| Crystal | Theory | Remark | Thermochemical onset at 0 K [eV] |
|---|---|---|---|
| gas-phase dissociative electron attachment e⁻ + pyrrolidine → NC4H8⁻ + H | CCSD(T)//ωB97X-D3(BJ) | not checked against measurements | 3.25 |